monoclinic Zn6Ba3Si4TeO20 (C2/m, monoclinic), (110) surface plane, O (out of ZnO) termination above Te, O, ZnO and O, from the bulk band edges
functional: DFT-HSE06
VBM depth below vacuum: 6.67 eV